## SnO (tin(II) oxide), atomically thin sheet
MS2 results
valence band maximum below the vacuum level: 5.66 eV